Crystal; Symmetry; Case; Theory; Result
ordered IrSn0.25Si0.75; Pm; 119Sn Mössbauer spectroscopy; r²SCAN; "Sn isomer shift δ (vs. CaSnO3 or SnO2) 1.51 mm/s; quadrupole splitting ΔE_Q of Sn 1.02 mm/s; EFG V_zz (Sn) -12.1 ×10²¹ V/m²; electric field gradient asymmetry η at the tin nucleus 0.35"
Bi2 Pt3 Sn1; Cmcm; 119Sn Mössbauer spectroscopy; r²SCAN; "Sn isomer shift δ (vs. CaSnO3 or SnO2) 1.83 mm/s; quadrupole splitting ΔE_Q of Sn -0.42 mm/s; EFG V_zz (Sn) 5.12 ×10²¹ V/m²; electric field gradient asymmetry η at the tin nucleus 0.04"
Rh6In3Sn2B2; P-62m; 119Sn Mössbauer spectrum; r²SCAN; "Sn isomer shift δ (vs. CaSnO3 or SnO2) 1.88 mm/s; quadrupole splitting ΔE_Q of Sn -0.84 mm/s; EFG V_zz (Sn) 10.1 ×10²¹ V/m²; electric field gradient asymmetry η at the tin nucleus 0.00"
In4 Sn1 Te7; Pmn21; 119Sn Mössbauer spectroscopy; r²SCAN+rVV10; "Sn isomer shift δ (vs. CaSnO3 or SnO2) 3.28 mm/s; quadrupole splitting ΔE_Q of Sn 1.01 mm/s; EFG V_zz (Sn) -11.4 ×10²¹ V/m²; electric field gradient asymmetry η at the tin nucleus 0.70"
Bi2 Sn2 Te5; P-3m1; 119Sn Mössbauer spectroscopy; r²SCAN+rVV10; "Sn isomer shift δ (vs. CaSnO3 or SnO2) 3.09 mm/s; quadrupole splitting ΔE_Q of Sn 0.38 mm/s; EFG V_zz (Sn) -4.62 ×10²¹ V/m²; electric field gradient asymmetry η at the tin nucleus 0.00"
pyrochlore erbium stannate; -; 119Sn Mössbauer spectroscopy; r²SCAN; "Sn isomer shift δ (vs. CaSnO3 or SnO2) 0.11 mm/s; quadrupole splitting ΔE_Q of Sn -0.87 mm/s; EFG V_zz (Sn) 10.5 ×10²¹ V/m²; electric field gradient asymmetry η at the tin nucleus 0.00"
Cu1 Ni9 Sn2; P4/mmm; 119Sn Mössbauer spectroscopy; r²SCAN; "Sn isomer shift δ (vs. CaSnO3 or SnO2) 1.36 mm/s; quadrupole splitting ΔE_Q of Sn 0.00 mm/s"
distrontium stannate; P42/ncm; 119Sn Mössbauer spectroscopy; r²SCAN; "Sn isomer shift δ (vs. CaSnO3 or SnO2) 0.11 mm/s; quadrupole splitting ΔE_Q of Sn 0.65 mm/s; EFG V_zz (Sn) -7.74 ×10²¹ V/m²; electric field gradient asymmetry η at the tin nucleus 0.21"
O1 Sc6 Sn2; Fm-3m; 119Sn Mössbauer spectroscopy; r²SCAN; "Sn isomer shift δ (vs. CaSnO3 or SnO2) 1.55 mm/s; quadrupole splitting ΔE_Q of Sn 0.00 mm/s"
Au6 Sn2 Sr1; P4/mmm; 119Sn Mössbauer spectroscopy; r²SCAN; "Sn isomer shift δ (vs. CaSnO3 or SnO2) 1.75 mm/s; quadrupole splitting ΔE_Q of Sn -0.53 mm/s; EFG V_zz (Sn) 6.43 ×10²¹ V/m²; electric field gradient asymmetry η at the tin nucleus 0.00"
SrNi2Sn; R-3m; 119Sn Mössbauer spectrum; r²SCAN; "Sn isomer shift δ (vs. CaSnO3 or SnO2) 1.54 mm/s; quadrupole splitting ΔE_Q of Sn -1.84 mm/s; EFG V_zz (Sn) 22.2 ×10²¹ V/m²; electric field gradient asymmetry η at the tin nucleus 0.00"
Ga1 Ni6 Sn1; P-6m2; 119Sn Mössbauer spectroscopy; r²SCAN; "Sn isomer shift δ (vs. CaSnO3 or SnO2) 1.30 mm/s; quadrupole splitting ΔE_Q of Sn 0.09 mm/s; EFG V_zz (Sn) -1.10 ×10²¹ V/m²; electric field gradient asymmetry η at the tin nucleus 0.42"
Al3Sn(BO3)4; R32; 119Sn Mössbauer spectrum; r²SCAN; "Sn isomer shift δ (vs. CaSnO3 or SnO2) 2.75 mm/s; quadrupole splitting ΔE_Q of Sn 0.35 mm/s; EFG V_zz (Sn) -4.27 ×10²¹ V/m²; electric field gradient asymmetry η at the tin nucleus 0.00"
BaAg2Sn2; I4/mmm; 119Sn Mössbauer spectrum; r²SCAN; "Sn isomer shift δ (vs. CaSnO3 or SnO2) 2.01 mm/s; quadrupole splitting ΔE_Q of Sn -0.76 mm/s; EFG V_zz (Sn) 9.18 ×10²¹ V/m²; electric field gradient asymmetry η at the tin nucleus 0.00"
Ru2SnSi; P4/mmm; 119Sn Mössbauer spectrum; r²SCAN; "Sn isomer shift δ (vs. CaSnO3 or SnO2) 1.46 mm/s; quadrupole splitting ΔE_Q of Sn 0.45 mm/s; EFG V_zz (Sn) -5.37 ×10²¹ V/m²; electric field gradient asymmetry η at the tin nucleus 0.00"
Ca1 Sn1 Sr1; P4/nmm; 119Sn Mössbauer spectroscopy; r²SCAN; "Sn isomer shift δ (vs. CaSnO3 or SnO2) 1.81 mm/s; quadrupole splitting ΔE_Q of Sn -0.21 mm/s; EFG V_zz (Sn) 2.57 ×10²¹ V/m²; electric field gradient asymmetry η at the tin nucleus 0.00"
Fe3 Rh4 Sn1; P4/mmm; 119Sn Mössbauer spectroscopy; r²SCAN; "Sn isomer shift δ (vs. CaSnO3 or SnO2) 1.29 mm/s; quadrupole splitting ΔE_Q of Sn 0.21 mm/s; EFG V_zz (Sn) -2.48 ×10²¹ V/m²; electric field gradient asymmetry η at the tin nucleus 0.00"
ordered Hf2Sn0.5Ge0.5N; P-6m2; 119Sn Mössbauer spectroscopy; r²SCAN; "Sn isomer shift δ (vs. CaSnO3 or SnO2) 1.94 mm/s; quadrupole splitting ΔE_Q of Sn 1.91 mm/s; EFG V_zz (Sn) -23.1 ×10²¹ V/m²; electric field gradient asymmetry η at the tin nucleus 0.00"
Ba3MgSn2; Ibam; 119Sn Mössbauer spectrum; r²SCAN; "Sn isomer shift δ (vs. CaSnO3 or SnO2) 1.92 mm/s; quadrupole splitting ΔE_Q of Sn -0.93 mm/s; EFG V_zz (Sn) 10.3 ×10²¹ V/m²; electric field gradient asymmetry η at the tin nucleus 0.75"
Ti5Mn4Sn; P4/mmm; 119Sn Mössbauer spectrum; r²SCAN; "Sn isomer shift δ (vs. CaSnO3 or SnO2) 1.74 mm/s; quadrupole splitting ΔE_Q of Sn 0.66 mm/s; EFG V_zz (Sn) -7.90 ×10²¹ V/m²; electric field gradient asymmetry η at the tin nucleus 0.00"
Na2 Pa1 Se4 Sn1; P2/m; 119Sn Mössbauer spectroscopy; r²SCAN+rVV10; "Sn isomer shift δ (vs. CaSnO3 or SnO2) 3.89 mm/s; quadrupole splitting ΔE_Q of Sn -0.15 mm/s; EFG V_zz (Sn) 1.73 ×10²¹ V/m²; electric field gradient asymmetry η at the tin nucleus 0.28"
Ba1 Cu1 Mg1 Sn2; I-4m2; 119Sn Mössbauer spectroscopy; r²SCAN; "Sn isomer shift δ (vs. CaSnO3 or SnO2) 1.94 mm/s; quadrupole splitting ΔE_Q of Sn 1.14 mm/s; EFG V_zz (Sn) -12.1 ×10²¹ V/m²; electric field gradient asymmetry η at the tin nucleus 0.95"
O7 P2 Sn1 Zn1; P-1; 119Sn Mössbauer spectroscopy; r²SCAN; "Sn isomer shift δ (vs. CaSnO3 or SnO2) 3.77 mm/s; quadrupole splitting ΔE_Q of Sn 1.55 mm/s; EFG V_zz (Sn) -17.7 ×10²¹ V/m²; electric field gradient asymmetry η at the tin nucleus 0.60"
Co1 Ru1 Sc1 Sn1; F-43m; 119Sn Mössbauer spectroscopy; r²SCAN; "Sn isomer shift δ (vs. CaSnO3 or SnO2) 1.26 mm/s; quadrupole splitting ΔE_Q of Sn -0.01 mm/s; EFG V_zz (Sn) 0.079 ×10²¹ V/m²; electric field gradient asymmetry η at the tin nucleus 0.00"
As1 Pd1 Sn1; F-43m; 119Sn Mössbauer spectroscopy; r²SCAN; "Sn isomer shift δ (vs. CaSnO3 or SnO2) 2.42 mm/s; quadrupole splitting ΔE_Q of Sn 0.00 mm/s"
Ho1 Ni1 Sn1; P-62m; 119Sn Mössbauer spectroscopy; r²SCAN; "Sn isomer shift δ (vs. CaSnO3 or SnO2) 1.65 mm/s; quadrupole splitting ΔE_Q of Sn -0.74 mm/s; EFG V_zz (Sn) 8.61 ×10²¹ V/m²; electric field gradient asymmetry η at the tin nucleus 0.48"
O7 Sn2 Zn3; Cmc21; 119Sn Mössbauer spectroscopy; r²SCAN; "Sn isomer shift δ (vs. CaSnO3 or SnO2) 0.14 mm/s; quadrupole splitting ΔE_Q of Sn -0.59 mm/s; EFG V_zz (Sn) 6.54 ×10²¹ V/m²; electric field gradient asymmetry η at the tin nucleus 0.74"
C2 Mg1 Sn1 Zr4; P-6m2; 119Sn Mössbauer spectroscopy; r²SCAN; "Sn isomer shift δ (vs. CaSnO3 or SnO2) 2.09 mm/s; quadrupole splitting ΔE_Q of Sn 2.70 mm/s; EFG V_zz (Sn) -32.5 ×10²¹ V/m²; electric field gradient asymmetry η at the tin nucleus 0.00"
Sb1 Se5 Sn1 Sr2; Cmc21; 119Sn Mössbauer spectroscopy; r²SCAN+rVV10; "Sn isomer shift δ (vs. CaSnO3 or SnO2) 2.39 mm/s; quadrupole splitting ΔE_Q of Sn 0.80 mm/s; EFG V_zz (Sn) -8.90 ×10²¹ V/m²; electric field gradient asymmetry η at the tin nucleus 0.71"
In2 Rh3 Sn2; R-3m; 119Sn Mössbauer spectroscopy; r²SCAN; "Sn isomer shift δ (vs. CaSnO3 or SnO2) 1.53 mm/s; quadrupole splitting ΔE_Q of Sn -1.04 mm/s; EFG V_zz (Sn) 12.5 ×10²¹ V/m²; electric field gradient asymmetry η at the tin nucleus 0.00"
La3NiAl3Sn2; P-62m; 119Sn Mössbauer spectrum; r²SCAN; "Sn isomer shift δ (vs. CaSnO3 or SnO2) 1.98 mm/s; quadrupole splitting ΔE_Q of Sn 1.74 mm/s; EFG V_zz (Sn) -20.9 ×10²¹ V/m²; electric field gradient asymmetry η at the tin nucleus 0.00"
Ca4 Sn1 Tl3; P4/mmm; 119Sn Mössbauer spectroscopy; r²SCAN; "Sn isomer shift δ (vs. CaSnO3 or SnO2) 2.26 mm/s; quadrupole splitting ΔE_Q of Sn 0.39 mm/s; EFG V_zz (Sn) -4.74 ×10²¹ V/m²; electric field gradient asymmetry η at the tin nucleus 0.00"